Ce$_{2}$EuS$_{2}$F$_{4}$ (I4/mmm, No. 139) was studied in DFT-r2SCAN, where its worst-axis resistivity scaling figure of merit ρ$_{0}$ × λ equals 907 ×10⁻¹⁶ Ω m² and its transport spin polarisation equals -16 %.

TaNb$_{4}$Au (P2/m, No. 10) was studied in DFT-r2SCAN, where its mean Ta Bader volume equals 17.9 Å³, its mean Nb Bader volume equals 16.9 Å³ and its mean Au Bader volume equals 21.4 Å³.

MnCo$_{3}$ (I4/mmm, No. 139) was studied in DFT-r2SCAN, where its real relative permittivity (n² − k²) at 633 nm equals -5.7 and its ε$_{2}$ at 633 nm equals 20.

NiPtTe2 (R3m) was studied in r2SCAN+rVV10, where its reflectivity at 450 nm equals 46 %, its reflectivity at 550 nm equals 59 %, its reflectivity at 633 nm equals 66 % and its reflectivity at 650 nm equals 67 %.

Within r2SCAN+U, SrAg$_{2}$NpCl$_{8}$ (P$\bar{1}$, No. 2) is found to have a magnetic moment of 0.25 μB/atom.

Sc$_{2}$IrAu (P4/mmm, No. 123) was studied in DFT-r2SCAN, where its computed band gap in the presence of spin-orbit coupling equals 0.00 eV.

Zr$_{8}$In (I4/mmm, No. 139) was studied in DFT-r2SCAN, where its ε″ (interband, 3 eV) equals 16 and its ε″ (interband, 5 eV) equals 7.1.

Within r2SCAN+rVV10, Ba$_{2}$Pd$_{2}$Bi$_{3}$ (Cmcm, No. 63) is found to have a computed band gap in the presence of spin-orbit coupling of 0.00 eV.

Ni$_{2}$Pt$_{6}$B (Fm$\bar{3}$m, No. 225) was studied in DFT-r2SCAN, where its formation energy from the elements equals -0.08 eV atom⁻¹.

Ca$_{2}$IrPd$_{3}$Si$_{4}$ (P$\bar{4}$m2, No. 115) was studied in DFT-r2SCAN, where its C11 equals 187 GPa, its C12 equals 71.7 GPa, its C13 equals 105 GPa, its C33 equals 184 GPa, its C44 equals 56.6 GPa and its C66 equals 57.3 GPa.

Within DFT-HSE06, Ag$_{2}$CuTe$_{2}$S$_{6}$ (C2/m, No. 12) is found to have a highest Cu on-site moment magnitude within atom-centered spheres of 0.47 μB.

Within DFT-r2SCAN, ordered SrAg$_{2}$In$_{1.5}$Al$_{0.5}$ (P$\bar{4}$m2, No. 115) is found to have a DOS at the Fermi level of 0.53 per eV per atom.

VO(AsO$_{4}$) (Pnma, No. 62) was studied in r2SCAN shifted to the HSE06 gap, where its direct absorption onset at α = 1 μm⁻¹ equals 3.67 eV, its computed absorption onset energy minus bandgap equals 0.08 eV, its direct absorption onset at α = 10 μm⁻¹ equals 4.12 eV, its α$_{direct}$ at λ = 589 nm equals 0.00 per μm and its theoretical maximum power conversion efficiency of a 0.5 μm thick solar cell from direct absorption equals 0.7 %.

Within DFT-r2SCAN, Rb$_{3}$MgCd$_{2}$F$_{9}$ (P$\bar{3}$m1, No. 164) is found to have a computed band gap of 5.08 eV.

Within DFT-r2SCAN, CuPdSe$_{2}$ (Pmna, No. 53) is found to have a C11 of 186 GPa, a C12 of 68.1 GPa, a C13 of 73.2 GPa, a C22 of 71.2 GPa, a C23 of 70.9 GPa and a C33 of 84.5 GPa.

NiIn3Sn (C2/m) was studied in DFT-r2SCAN, where its worst-axis resistivity scaling figure of merit ρ$_{0}$ × λ equals 13.6 ×10⁻¹⁶ Ω m².

Within r2SCAN+rVV10, CuPO$_{4}$ (Cc, No. 9) is found to have a hole effective mass m$_{h}$* at 11° from [100] of 1.4 m_0, an effective mass of holes at 11° to the ab-plane normal of 8.9 m_0 and a b-axis hole effective mass of 9.4 m_0.

CeGdO$_{2}$S (P3m1, No. 156) was studied in DFT-r2SCAN, where its energy separation between the spin-up and spin-down valence band maxima equals 2.55 eV and its opposite-spin CBM relative to the overall CBM equals 0.21 eV.

Rb$_{3}$SrMg$_{2}$Cl$_{9}$ (P$\bar{3}$m1, No. 164) was studied in r2SCAN+rVV10, where its minimum Mg–Cl interatomic distance equals 2.46 angstrom, its minimum Sr–Cl interatomic distance equals 2.78 angstrom and its minimum Rb–Cl interatomic distance equals 3.55 angstrom.

Within DFT-HSE06, Na2Ga3Sb3 (Pnma) is found to have a computed band gap of 0.84 eV.

Within DFT-r2SCAN, V$_{8}$CrAl$_{2}$ (C2/m, No. 12) is found to have a closest V–V contact distance of 2.30 angstrom, a minimum V–Cr interatomic distance of 2.36 angstrom and a minimum V–Al interatomic distance of 2.68 angstrom.

La$_{8}$Au$_{2}$Al (Imm2, No. 44) was studied in DFT-r2SCAN, where its mean Bader effective charge Q$_{B}$ of La equals 0.74 e, its mean Bader effective charge Q$_{B}$ of Au equals -2.10 e and its mean Bader effective charge Q$_{B}$ of Al equals -1.75 e.

PbTe$_{3}$ (Im$\bar{3}$m, No. 229) was studied in r2SCAN+rVV10, where its ε″ (interband, 0.5 eV) equals 13, its ε″ (interband, 0.75 eV) equals 4.7, its ε″ (interband, 1 eV) equals 2.2, its ε″ (interband, 1.25 eV) equals 1.1, its ε″ (interband, 1.5 eV) equals 12 and its ε″ (interband, 2 eV) equals 41.

Within DFT-r2SCAN, MgGaSn2 (P4/mmm) is found to have an electron occupation of the 5p subshell per tin atom of 2.8 and an occupied Sn 5p band centre relative to E$_{F}$ of -3.15 eV.

Within DFT-r2SCAN, Ba$_{2}$CaIr$_{4}$Ge$_{4}$ (Cmcm, No. 63) is found to have a mean Ba Bader volume of 26.4 Å³, a mean Ca Bader volume of 14.3 Å³, a mean Ir Bader volume of 24.1 Å³ and a mean Ge Bader volume of 18.7 Å³.

Au$_{4}$ZnGa$_{2}$ (R$\bar{3}$m, No. 166) was studied in DFT-r2SCAN, where its real relative permittivity (n² − k²) at 633 nm equals -14 and its ε$_{2}$ at 633 nm equals 16.

Within DFT-r2SCAN, La$_{3}$Rh$_{4}$Ge$_{4}$ (I$\bar{4}$3m, No. 217) is found to have a minimum Rh–Ge interatomic distance of 2.38 angstrom and a minimum La–Ge interatomic distance of 3.15 angstrom.

CaMgAu$_{4}$ (P6/mmm, No. 191) was studied in DFT-r2SCAN, where its mean Ca Bader volume equals 13.7 Å³, its mean Mg Bader volume equals 6.7 Å³ and its mean Au Bader volume equals 26.0 Å³.

Within r2SCAN+rVV10, LiAgI$_{2}$ (P3m1, No. 156) is found to have a computed band gap of 2.65 eV.

Within DFT-r2SCAN, Y$_{3}$BS$_{6}$ (Cmc2$_{1}$, No. 36) is found to have a C11 of 139 GPa, a C12 of 41.7 GPa, a C13 of 50.1 GPa, a C22 of 113 GPa, a C23 of 35.5 GPa and a C33 of 138 GPa.

Within r2SCAN+rVV10, C$_{15}$H$_{14}$O$_{2}$ (P$\bar{1}$, No. 2) is found to have a C45 of 0.4 GPa, a C46 of 0.3 GPa and a C56 of 1.1 GPa.

Within DFT-r2SCAN, YbFe$_{6}$Ga$_{6}$ (Immm, No. 71) is found to have a bulk modulus of 124 GPa.